Calculated properties

[r2SCAN+rVV10] Mg2ZrRh [P4mm]: density of states within about 0.2 eV of the Fermi level = 0.659 states/eV per atom, mean Fermi velocity = 2.982 10⁵ m/s
[DFT-LDA] AgCu5Zn4 [P4/mmm]: density of states within about 0.2 eV of the Fermi level = 0.261 states/eV per atom